{"formula": "Cu5Ba2Si2", "sg": "C2/m", "case": "(001) slab", "xc": "DFT-r2SCAN", "surface energy [J/m²]": 0.57}
{"formula": "Si2O3Cl2", "sg": "C2", "xc": "derived from a search for surface states (r2SCAN+rVV10)", "remark": "a learned potential puts a cut that couldn't be used 0.22 J/m² lower", "share of the crystal's semilocal gap that the face keeps [%]": 44}
{"formula": "Al2Au2Th", "sg": "P4/nmm", "xc": "DFT-r2SCAN", "density [g/cm³]": 11.22, "energy above competing phases [meV/atom]": -75, "cohesive energy [eV/atom]": 4.77, "states at Fermi level [per eV per atom]": 0.36}
{"formula": "Cu15O16", "sg": "P-1", "xc": "r2SCAN+U+rVV10", "formation energy [eV per atom]": -0.75}
{"formula": "pyrochlore scandium pyrogermanate", "case": "start: r²SCAN", "xc": "G₀W₀@r2SCAN", "least direct gap by G0W0 from r2SCAN [eV]": 6.54, "excess of the least direct gap over the band gap by G0W0 from r2SCAN [eV]": 0.11}
{"formula": "PtFe3", "sg": "Pm-3n", "case": "neutral iron vacancy", "xc": "DFT-r2SCAN", "change of the net moment by a vacancy [μB]": -2.67}
{"formula": "Pt8Na", "sg": "C2/m", "xc": "DFT-r2SCAN", "formation energy [eV per atom]": -0.10}
{"formula": "Ba3Li2H4OCl2", "sg": "I4/mmm", "xc": "DFT-r2SCAN", "net magnetic moment [μB per atom]": 0.00}
{"formula": "Co4NiPt", "sg": "C2", "xc": "DFT-r2SCAN", "density [g/cm³]": 11.71, "states at Fermi level [per eV per atom]": 0.818}
{"formula": "VMg2S3", "sg": "P-3m1", "xc": "r2SCAN+rVV10", "volume [Å³ per atom]": 17.0}
{"formula": "VTa2B4", "sg": "Immm", "xc": "DFT-r2SCAN", "volume [Å³ per atom]": 9.8}
{"formula": "MnCo3NiAl5", "sg": "R3m", "case": "(0001) surface", "xc": "DFT-r2SCAN", "surface energy [J/m²]": 1.80}
{"formula": "AlPd4Ni", "sg": "Cmmm", "xc": "DFT-r2SCAN", "net magnetic moment [μB per atom]": 0.00}
{"formula": "Ti3Zn4Ge3O16", "sg": "P1", "xc": "DFT-r2SCAN", "density [g/cm³]": 5.35, "energy above competing phases [meV/atom]": 62, "cohesive energy [eV/atom]": 5.21}
{"formula": "magnesium chromate (MgCrO4)", "sg": "C2/m", "xc": "r2SCAN+rVV10", "density [g/cm³]": 3.18, "energy above competing phases [meV/atom]": 17, "cohesive energy [eV/atom]": 5.12}
{"formula": "SnLa4Sb2", "sg": "I-42d", "xc": "DFT-r2SCAN", "remark": "the magnetic order is undecided", "net magnetic moment [μB per atom]": 0.22}
{"formula": "chalcopyrite BeSiAs2", "xc": "HSE06+D3", "net magnetic moment [μB per atom]": 0.00}
{"formula": "Zr3NiPt2In2Te", "sg": "Imm2", "xc": "DFT-PBEsol", "shear modulus [GPa]": 61, "Young's modulus [GPa]": 160}
{"formula": "CuIn4Nb5O20", "sg": "P2/c", "xc": "DFT-r2SCAN", "bulk modulus [GPa]": 181}
{"formula": "KCoP2O7", "sg": "P21/c", "xc": "r2SCAN+U", "net magnetic moment [μB per atom]": 0.00}
{"formula": "Ni14Y21RbSi14Cl14", "sg": "P-3", "xc": "r2SCAN+rVV10", "bulk modulus [GPa]": 24}
{"formula": "PbPd5", "sg": "C2/m", "xc": "DFT-r2SCAN", "volume [Å³ per atom]": 16.3}
{"formula": "lanthanum dioxymonocyanamide (La2O2(CN2))", "sg": "P-3m1", "xc": "r2SCAN+rVV10", "calculated band gap [eV]": 4.07}
{"formula": "Mo3W3K4O20", "sg": "P21", "xc": "r2SCAN+U+rVV10", "mean surface energy of the equilibrium shape [J/m²]": 0.39, "share of the equilibrium shape on its main form of face [%]": 32, "flatness of the equilibrium shape": 1.27, "formation energy of a 5 nm particle [eV per atom]": -2.103}